## MgTiB4 (Immm)
r²SCAN results
ρ_calc: 3.56 g/cm3
signed distance to the hull of all other phases (positive above): 74 meV per atom
energy of cohesion: 5.77 eV atom⁻¹
density of states at the Fermi level: 0.24 per eV per atom

## Cs2NbSCl5 (I4mm)
r2SCAN+rVV10 results
ρ_calc: 3.53 g/cm3
signed distance to the hull of all other phases (positive above): -17 meV per atom
energy of cohesion: 3.93 eV atom⁻¹